{"compound": "cubic PtAl2", "space_group": "Fm-3m, #225", "system": "interstitial H diffusion", "method": "RPBE on rescaled r2SCAN geometries", "remark": "not checked against measurements", "Em (3D diffusion, without ZPE) [eV]": 0.25}
{"compound": "outward migration of boron at the Al/Ni-terminated (110) surface of NiAl", "system": "1.4 B atoms/nm², from the most stable subsurface site within 2.15 Å of the surface to the most stable surface site", "method": "BEEF-vdW + harmonic transition-state theory on rescaled rev-vdW-DF2 geometries and vibrations", "remark": "not checked against measurements", "log10 k (k in s⁻¹) at 200 °C": 11.7, "log10 k (k in s⁻¹) at 300 °C": 12.0, "log10 k (k in s⁻¹) at 400 °C": 12.1}